Calculated properties

Compound  Space group  Case  Theory  Remark  Result
the gas-phase reaction Al(N(CH3)2)2F → Al(N(CH3)2)F + N(CH3)2  -  -  r²SCAN-D4//PBE0-D3(BJ)  not checked against measurements  Δ_rH(298 K) 349.8 kJ mol⁻¹
hydroxylated (-111) surface of monoclinic ZrO2, with 4.5 bridging OH groups per nm²  -  bis(ethylcyclopentadienyl)ruthenium adsorbed on a full inhibitor layer of (dimethylamino)trimethylsilane (bound by SiMe3(NMe2) + H* → SiC3H9* + C2H7N; 3.0 per nm²), less one molecule per cell,, 1.33 nm² cell  r²SCAN+rVV10  not checked against measurements  adsorption energy for molecular (undissociated) adsorption, negative if favourable -1.05 eV
gas-phase dissociative ionization e⁻ + Ir(NMe2)3 → Ir(NMe2)2 + NMe2⁺ + 2 e⁻  -  -  r²SCAN-D4//ωB97X-D3(BJ)  not checked against measurements; a ground state's spin is unsure; the ion is taken intact, though it has a lower isomer  thermochemical reaction threshold ΔE(0 K) 11.51 eV
gaseous HfF4(py)  -  name: tetrafluoro(pyridine)hafnium  binary-encounter-Bethe (BEB) theory on Hartree-Fock orbitals with an ωB97M-V threshold  not checked against measurements; Hartree-Fock's electronic state may differ from DFT's  electron-impact ionization rate constant (Maxwellian EEDF, T_e = 2 eV) 1.4e-16 m³/s; electron-impact ionization rate constant (Maxwellian EEDF, T_e = 3 eV) 1.5e-15 m³/s; electron-impact ionization rate constant (Maxwellian EEDF, T_e = 5 eV) 1.3e-14 m³/s; electron-impact ionization rate constant (Maxwellian EEDF, T_e = 10 eV) 8.4e-14 m³/s
diamond cubic silicon  -  Sn-vacancy complex (Sn_Si–V_Si), charge 0, spin 1, about D3d symmetry, nucleus: Si with 4 Si at 2.35 to 2.36 Å, 3.89 Å from the atom with the most spin, mean of 12 alike  PBEsol on HSE06 geometries  the ground state is unsure; the isotropic part lacks core polarization  isotropic part of the ²⁹Si hyperfine tensor -3.02 MHz; b(²⁹Si) (A∥ = a + 2b) -1.32 MHz
amorphous InGaZnO4 (cooled at 3 K/ps)  -  H atom (neighbours In at 1.77 Å (which has 4 O), In at 2.44 Å (5 O); nearest O at 2.47 and 2.50 Å) at an O vacancy holding one H (charge -1; as H on metal; the missing O was bonded to 1 In, 1 Ga and 2 Zn; nearest metals Ga at 1.7 Å, Zn at 1.9 Å, In at 2.4 Å, Zn at 2.5 Å and Ga at 3.5 Å)  LAK on r²SCAN geometries  such values missed their lab check, which had only other elements; a learned potential made the glass; it may ionize in a larger cell; metals trap two of the electrons, and in HSE06 such forms are almost never as stable as charge +1  NQCC C_Q for ²H 0.060 MHz; electric-field-gradient (EFG) asymmetry η 0.06
iron (Fe)  #229  bound vacancy–carbon pair, ferromagnetic, C next to 5 Fe  RPBE  -  Bader charge on C -0.95 e; V_Bader(C) 9.8 Å³; C magnetic moment 0.17 μB; total magnetic moment change ΔM with respect to the pristine host -1.2 μB
clean Mo(110)  -  reaction [C4H7O]* + MoCl5 → Cl* + [C4H7O]MoCl4* at a full inhibitor layer of butanal (bound by butanal → C4H7O* + ½ H2; 5.9 per nm²), less one molecule per cell,, 1.54 nm² cell, gas at 10 Pa  transition-state theory on rev-vdW-DF2//r²SCAN+rVV10  not checked against measurements; each molecule is taken to wait as the bound ion; from a constrained structure, not a true saddle; the adsorbed precursor is ionized, so this holds only at about one per cell; the product can fall back, so it assumes a further step that takes 1 s; the rate leaves out the wait in a deeper state, so may be far too fast; the top may be a constrained point on the way into the layer; with estimated vibrations  log10 of the net rate per site in s⁻¹ at 250 °C, ignoring competing reactions -1.8; log10 of the net rate per site in s⁻¹ at 400 °C, ignoring competing reactions -4.5; log10 of the net rate per site in s⁻¹ at 550 °C, ignoring competing reactions -6.3
gas-phase dissociation PhCHO → Ph + HCO  -  parent molecule: benzaldehyde  PBE0-D3(BJ)//ωB97X-D3(BJ)  not checked against measurements  bond dissociation energy (BDE) at 0 K 4.18 eV
tetragonal hafnium oxide  -  Na in an interstitial position (Na_i)  HSE06  the carriers may be the host's own; a lower state may be missing; a further charge may be stable; this method missed its lab check  stable dopant charge state q (the only one) 1 e
gas-phase reaction LaH3 + NH3 → LaH2(NH2) + H2  -  -  r²SCAN-D4//PBE0-D3(BJ)  not checked against measurements; the reactants first form a complex; the barrier from the reactants' complex may be much higher  ΔH^‡ at 298 K for one step, referenced to isolated reactants -76.8 kJ mol⁻¹
amorphous In-Ga-Zn oxide (In:Ga:Zn = 3:1:1)  -  O atom (neighbours Ga at 1.89 Å (which has 4 O), Zn at 1.91 Å (5 O), In at 2.11 Å (5 O), In at 2.29 Å (5 O)), defect-free, quenched sample 4  r²SCAN ΔSCF  not checked against measurements; a learned potential made the glass  ΔE_B(O 1s) with respect to the pristine-film O average 0.54 eV
the gas-phase abstraction SiH3N(CH3)2 + O → SiH2N(CH3)2 + OH  -  -  r²SCAN-D4//ωB97X-D3(BJ)  -  Δ_rH(298 K) -82.2 kJ mol⁻¹
α-cristobalite SiO2(101) surface with 4.9 single silanol groups per nm²  -  band of the rock of CH3 bonded to N (mixed with the bend of CH bonded to two C and Hf; the 3rd highest in wavenumber of 3 such; 4 modes per cell) at the reacting site after the step O-H* + HfCp(NMe2)3 → O-Hf(C5H5)(NMe2)2* + HNMe2, 1.6 nm² cell  r²SCAN+rVV10  such values missed their lab check in r2SCAN+rVV10; the product may have lower forms  intensity-weighted band center in the harmonic approximation 1082 1/cm; harmonic wavenumber ν̃ of the deuterated analogue (D instead of H) 828 1/cm
CHCHCHCCHCHC* → CCHCHCCHCHC* + H* on Rh(211)  -  -  harmonic transition-state theory on optB88-vdW//rev-vdW-DF2  the same calculation in rev-vdW-DF2 missed its lab check on barriers  log10 k_fwd (s⁻¹) at 200 °C 12.5; log10 k_fwd (s⁻¹) at 300 °C 12.6; log10 k_fwd (s⁻¹) at 400 °C 12.7; log10 of the reverse rate constant in s⁻¹ at 300 °C, per site at unit coverages 6.9
solution-phase reaction NH3 + SiF(OH)2(OSiH3) → SiF(OH)2(NH2) + SiH3(OH) (solvent: water)  -  undissociated molecules at 1 mol/L in pure water, no explicit solvent  DLPNO-CCSD(T)/CBS//B3LYP-D4 plus ωB97M-V/SMD solvation  checked against only a few measurements  reaction Gibbs energy Δ_rG at 25 °C 47.7 kJ mol⁻¹
the reaction Ni(Me-amd)* → Ni* + Me-amd* on Ni-terminated δ-Ni2Si(100) (axes b < a < c)  -  Me-amd: N,N'-dimethylacetamidinate  r²SCAN+rVV10//rev-vdW-DF2  this method puts whole depositions too far uphill  ΔE_rxn (species adsorbed separately) 0.20 eV
dissociation of an isolated AlH(NH2)2 molecule into Al(NH2)2 and H⁻ upon capture of a free electron  -  -  CCSD(T)//ωB97X-D3(BJ)  not checked against measurements  thermochemical reaction threshold ΔE(0 K) 3.01 eV
gas-phase OH⁺ formation via e⁻ + FeO(OH) → FeO + OH⁺ + 2e⁻  -  -  r²SCAN-D4//ωB97X-D3(BJ)  not checked against measurements; a ground state's spin is unsure  thermochemical reaction threshold ΔE(0 K) 16.79 eV
gaseous BiMe3  -  name: trimethylbismuth  B2GP-PLYP-D3(BJ)//ωB97X-D3(BJ)  -  adiabatic ionization potential 7.95 eV
GaN  P63mc  wurtzite structure, under a constant hydrostatic tension of 2 GPa, in shear on (0001) along [1-100], other stresses relaxed, stress and strain counted from the hydrostatic state  RPBE  -  Cauchy shear stress at 21% shear strain 15.2 GPa; Cauchy shear stress at 24.5% shear strain 16.7 GPa; Cauchy shear stress at 28% shear strain 17.8 GPa; Cauchy shear stress at 31.5% shear strain 18.6 GPa; Cauchy shear stress at 33% shear strain 18.8 GPa; Cauchy shear stress at 35% shear strain 18.6 GPa
the gas-phase dissociative electron attachment e⁻ + In(SiMe3)Cl2 → InCl2⁻ + SiMe3  -  -  ωB97M-V//ωB97X-D3(BJ)  not checked against measurements  thermochemical reaction threshold ΔE(0 K) -0.39 eV
Ti2Rh  I4/mmm  -  RPBE  not checked against measurements  squared Drude plasma frequency (ħω_p)² along a 16.4 eV²; cc component of the squared intraband plasma frequency, (ħω_p,cc)² 9.68 eV²
solution-phase reaction CH3C(O)OOH + SiH(OH)(SiH3)(OSiH3) → CH3COOH + Si(OH)2(SiH3)(OSiH3) (solvent: water)  -  undissociated molecules at 1 mol/L in pure water, no explicit solvent  r²SCAN-D4/SMD//B3LYP-D4  checked against only a few measurements  reaction Gibbs energy Δ_rG at 25 °C -440.4 kJ mol⁻¹